Calculated properties

We ran MACE-MPA-0 (machine-learned potential) on the neutral V$_\text{As}$ defect (site 1 of 6) in monoclinic In$_{2}$Al$_{5}$As$_{6}$Sb [#8] (42-atom cell, from the pure elements) and found that its defect formation energy is 3.54 eV.

When a neutral Al vacancy (next to 2 As and 2 Sb) in In2Al2AsSb3 [P1] (32-atom cell, from the pure elements) is calculated with optB88-vdW (remark: doubtful: it includes the strain energy of another functional's geometry), the defect formation energy is 2.55 eV.

We ran PET-OMat-S (machine-learned potential) on the neutral V$_\text{Al}$ defect in tetragonal Ag$_{7}$Al [#123] (32-atom cell, Ag-rich) and found that its defect formation energy is 0.57 eV.

When the neutral V$_\text{Mg}$ defect in rhombohedral Mg$_{2}$Au$_{4}$CuSn [#166] (32-atom cell, from the pure elements) is calculated with DFT-PBEsol, the defect formation energy is 1.06 eV.